* non-crystalline In-Ga oxide of metal composition In:Ga = 1:2, O atom (bonded to 1 In and 2 Ga at 1.80 to 2.11 Å), quenched sample no. 2, free of defects: r2SCAN meta-GGA (remark: such values missed their lab check; a learned potential made the glass) quadrupole coupling C_Q of ¹⁷O -4.21 MHz, field-gradient asymmetry η 0.82
* a-SiO2 (4.1 OH/nm²), reaction [C2H3O2]* + AlMe2(OiPr) → Me* + [C2H3O2]AlMe(OiPr) (AlMe2(OiPr) = isopropoxodimethylaluminium) at a full inhibitor layer of acetic acid (bound by AcOH + OH* → C2H3O2* + H2O; 3.4 per nm²), less one molecule per cell,, at a gas pressure of 10 Pa, in a 1.45 nm² simulation cell: transition-state theory on ωB97M-V//r2SCAN+rVV10 (remark: not checked against measurements; a higher saddle may lie on the way; an unconfirmed saddle; one patch of a glass that a learned potential made; the slab has a lower form; with estimated vibrations) log10 of the net rate per site in s⁻¹, ignoring competing reactions (150 °C) -4.9, log10 of the net rate per site in s⁻¹, ignoring competing reactions (250 °C) -4.0, log10 of the net rate per site in s⁻¹, ignoring competing reactions (350 °C) -3.8
* Ge(111) surface with each topmost Ge atom bonded to one Cl atom, etch step (*Ge)3GeCl + MeOH(g) → (*Ge)3Ge(OCH3) + HCl(g) (MeOH replacing Cl), simulation cell of 1.25 nm²: r2SCAN+rVV10 (remark: its k-points omit Γ, so the gap may be too wide) lowest unoccupied level of the slab (after the step, with any gaseous product gone, relative to vacuum) -4.67 eV
* Pd adatom on the Pd/Si-terminated (0001) surface of Fe2P-type Pd2Si, ideal bulk truncation, energetically most favorable termination: PBEsol + transition-state theory with r2SCAN vibrations (remark: the same calculation in r2SCAN missed its lab check on pure metals' adatoms; the vibrations may not be converged with the k-points; the crystal distorts easily, so it may depend on the cell; may be far off, as the crystal is nearly unstable) log10 of the defect's own diffusion coefficient in cm²/s at 300 °C -8.4, log10 of the surface mass-transport diffusivity δD in cm³/s at 100 °C (stoichiometric crystal) -27.6, log10 of the surface mass-transport diffusivity δD in cm³/s at 300 °C (stoichiometric crystal) -21.8, log10 of the surface mass-transport diffusivity δD in cm³/s at 400 °C (stoichiometric crystal) -20.2
* isolated neutral Zn–In diatomic system, lowest-lying state found, unrestricted orbitals: scalar-relativistic r2SCAN net number of unpaired spins (0.3 Å apart) 1, net number of unpaired spins (0.35 Å apart) 1, net number of unpaired spins (0.4 Å apart) 1, net number of unpaired spins (0.45 Å apart) 1, net number of unpaired spins (0.5 Å apart) 1, net number of unpaired spins (0.6 Å apart) 1
* one Sr atom on free-standing pristine monolayer 1H-MoSe2, where it lands: r2SCAN+rVV10 (remark: this method missed its lab check) distance from the sheet's mid-plane 3.94 Å
* clean tungsten (110) surface, MoOF4 adsorbed on a full inhibitor layer of bis(dimethylamino)dimethylsilane (bound by SiMe2(NMe2)2 → SiC4H12N* + C2H6N*; 1.3 per nm²), A = 1.48 nm² per cell: r2SCAN+rVV10 (remark: not checked against measurements) molecular adsorption energy (negative if bound) -1.73 eV
* vacancy-compensated Ga-doped Pca2₁ Hf0.5Zr0.5O2, Ga on 6.25% of cation sites and vacancies on 1.56% of O sites, stress-free, one Hf15Zr15Ga2O63 SQS, monodomain, 1 = long axis, 3 = polarization direction with fluorite as the nonpolar reference: HSE06 hybrid DFT (remark: not checked against measurements) elastic constant C44 78 GPa, elastic constant C55 60 GPa, elastic constant C66 101 GPa
* L12 NbRu3: PBEsol + Boltzmann transport with electron-phonon scattering (remark: the same calculation in r2SCAN missed its lab check on Hall coefficients for a constant mean free path) ordinary weak-field Hall coefficient at 295 K (negative if electron-like) 2.05 ×10⁻¹⁰ m³/C, phonon-limited Hall mobility at 295 K 17 cm²/(V s)
* the reaction star-C4* → CCC* + C* on Ru(10-15), star-C4: three bare carbon atoms around a fourth: harmonic transition-state theory on r2SCAN+rVV10//rev-vdW-DF2 (remark: the same calculation in rev-vdW-DF2 missed its lab check on barriers) log10 of the forward rate constant in s⁻¹ (200 °C) 9.5, log10 of the forward rate constant in s⁻¹ (300 °C) 10.1, log10 of the forward rate constant in s⁻¹ (400 °C) 10.6, log10 of the backward rate constant in s⁻¹ (300 °C, per site at unit coverages) -1.1
* SiHI3 adsorbed on the Cu(111) surface: RPBE//rev-vdW-DF2 (remark: the same calculation in rev-vdW-DF2 missed its lab check; some starts fell apart, so it may be short-lived) adsorption energy (negative if bound) 0.67 eV, formation energy (against HI(g), SiH4(g) and H2(g)) -1.13 eV
* non-crystalline In-Zn oxide of metal composition In:Zn = 1:3, O atom (bonded to 1 In and 3 Zn; 2.91 Å from the defect) at interstitial H (charge -1; as H on metal; nearest metals Zn at 1.7 Å, Zn at 1.8 Å, Zn at 2.5 Å, Zn at 2.6 Å and Zn at 3.0 Å): r2SCAN meta-GGA (remark: such values missed their lab check; a learned potential made the glass; usually not the lowest form at this charge; includes a lasting rearrangement of the glass) quadrupole coupling C_Q of ¹⁷O 3.12 MHz, field-gradient asymmetry η 0.16